Computed values

MoSTe, free-standing 2D crystal, ε_biax = +3% in plane by GGA-PBE (remark: doubtful) → electron affinity (EA) 3.77 eV
PtSnZr2Se8, free-standing 2D crystal, uniaxial Δa/a0 = -1.6%, with a the shortest lattice vector by LDA → electron affinity (EA) 5.33 eV
WMoSe4, sheet, on the lattice of WMoS4 by HSE06@PBE → electron affinity (EA) 3.34 eV
GaS, sheet, +6% uniaxial strain in its plane, at right angles to a shortest lattice vector by PBE0@PBE → electron affinity (EA) 3.76 eV
BiSb5Te9, sheet by WC → electron affinity (EA) 4.28 eV
SnSSe, free-standing 2D crystal by GGA-PBE (remark: doubtful) → electron affinity (EA) 5.45 eV
ordered WS1.5Se0.5, free-standing 2D crystal, ε_biax = -2% in plane by GGA-PBE (remark: doubtful) → electron affinity (EA) 3.90 eV
CdSnTe2, free-standing 2D crystal by GGA-PBEsol (remark: doubtful) → electron affinity (EA) 3.96 eV
SnO2, sheet by HSE06@PBE → electron affinity (EA) 5.26 eV
SiS2, free-standing 2D crystal by GGA-PBEsol → electron affinity (EA) 3.95 eV
InTe, free-standing 2D crystal by GGA-PBE → electron affinity (EA) 4.09 eV
PdTe2, free-standing 2D crystal, ε_biax = +2% in plane by optB88-vdW → electron affinity (EA) 4.14 eV
GaInSSe, free-standing 2D crystal, uniaxial strain of +4.8% in the sheet plane, transverse to the shortest primitive vector, no Poisson relaxation by HSE06@PBE (remark: doubtful) → electron affinity (EA) 4.80 eV
ordered MoSe1.75S0.25, free-standing 2D crystal, ε_biax = +2% in plane by GGA-PBEsol (remark: doubtful) → electron affinity (EA) 4.04 eV
SnPtTe4, sheet, +2.4% biaxial strain in its plane by RPBE → electron affinity (EA) 4.80 eV
MoSe2, free-standing 2D crystal by revPBE → electron affinity (EA) 3.83 eV
Sn2ZrSSe5, free-standing 2D crystal by GGA-PBE (remark: doubtful) → electron affinity (EA) 5.56 eV
In4TeSeS2, free-standing 2D crystal by B3LYP+D3(BJ)-ATM (remark: doubtful) → electron affinity (EA) 3.98 eV
WTe2, sheet, -1.6% uniaxial strain in its plane, at right angles to a shortest lattice vector by HSE06@PBE (remark: doubtful: the step to a band edge, which was taken from another method's bands, may not hold here) → electron affinity (EA) 3.12 eV
SnPbO2, free-standing 2D crystal, ε_biax = +1% in plane by WC (remark: doubtful) → electron affinity (EA) 3.17 eV
PbO, free-standing 2D crystal, uniaxial Δa/a0 = +0.5%, with a the shortest lattice vector by r²SCAN → electron affinity (EA) 1.85 eV
Zn2PBr, free-standing 2D crystal by GGA-PBEsol (remark: doubtful) → electron affinity (EA) 4.03 eV
Ge2PBr, free-standing 2D crystal, uniaxial Δa/a0 = -2.4%, with a the shortest lattice vector by SCAN → electron affinity (EA) 4.43 eV
GaBi2SbTe6, free-standing 2D crystal, in the Bi2InSbTe6 lattice by GGA-PBEsol → electron affinity (EA) 4.54 eV